Q: What does DFT (r2SCAN) give for CrMoCN in P3m1, No. 156?
A: The ΔH_f is -0.25 eV per atom.

Q: What does DFT (PBEsol) give for a (10-11)-oriented surface of Au3Sb2 in P-3m1, No. 164 (9.5 Å thick layer)?
A: The WF is 4.40 eV.

Task: estimate the r2SCANh result for nevskite (bismuth monoselenide).
Answer: calculated max. energy gap near E_F 0.356 eV and calculated highest occupied to lowest unoccupied eigenvalue gap 0.356 eV

Q: What does DFT (r2SCAN) give for a Mg-on-In substitution (site 2 of 2) in NaScIn2Cl6 in R3, No. 146 (1/8 substitution)?
A: The average bond length at the dopant site (6 nearest neighbors) is 2.565 angstrom and the lattice volume change on a per-atom basis is -1.939 %.

Task: estimate the DFT (PBEsol) result for a neutral In vacancy (site 2 of 5) in In5Ga2Te5Se2 in P1 (42-atom cell).
Answer: average outward breathing displacement of the defect's nearest neighbours -0.039 angstrom and maximum displacement of a host atom from its unrelaxed position 0.176 angstrom

Task: estimate the WC result for CaLaPdAu in F-43m (remark: doubtful: it includes the strain energy of another functional's geometry).
Answer: ΔH_f -0.75 eV per atom

Q: What does DFT-LDA give for a (100)-oriented surface of ordered In0.8Ga0.2N in Imm2, No. 44 (3.4 Å thick layer) (remark: doubtful: it includes the strain energy of another functional's geometry)?
A: The surface energy σ is 1.50 J/m^2.

Q: What does DFT (PBEsol) give for a (0001)-oriented surface of CoNi3Cu2 in P-3m1, No. 164 (18.2 Å thick layer)?
A: The WF is 5.33 eV.

Task: estimate the mBEEF result for a neutral Cd vacancy (site 2 of 3) in Cd3Ga2GeO8 in Cm (28-atom cell, from the pure elements) (remark: doubtful: it includes the strain energy of another functional's geometry).
Answer: energy of formation 3.59 eV

Q: What does hybrid DFT (HSE06) give for a (10-10)-oriented surface of NiNbP2 in P63/mmc, No. 194 (11.6 Å thick layer)?
A: The calculated band gap E_g is 0.00 eV.

Task: estimate the HSE12s result for a (010)-oriented surface of Sc5MoN6 in C2/m, No. 12 (9.3 Å thick layer).
Answer: DOS within ~0.2 eV of E_F 0.387 states/eV per atom

Q: What does HSE12s give for the (100) surface of CsK2Au2 in Cmc21 (10.3 Å film) (remark: doubtful: it includes the strain energy of another functional's geometry)?
A: The surface energy σ is 0.17 J/m^2.